First-principles data

## unsupported (11-20) film of hexagonal (P-3m1) La2O3, 8 cation layers thick, indexing cell 3.9 Å × 3.9 Å × 6.1 Å, H2O uptake of 2 per 41 Å² per side
one-shot HSE06 on r2SCAN+rVV10 orbitals and geometries results
remark: not checked against measurements
ΔE vs. bulk hexagonal (P-3m1) plus isolated H2O at 0 K: -28.4 meV per cation